When Bi2GeSe2Te2 (space group R3m) is calculated with LDA (remark: doubtful: the gap is so narrow that the bands may be inverted), the conduction-band effective mass is 0.08 m_e. We ran PBE on InGaAlP3 (space group Cm) and found that its conduction-band effective mass is 0.12 m_e. When Al2LuO6Y (space group R32) is calculated with SCAN, the conduction-band effective mass is 1.11 m_e. We ran PBEsol on Ge3N8Si3 (space group R-3m) and found that its conduction-band effective mass is 0.37 m_e.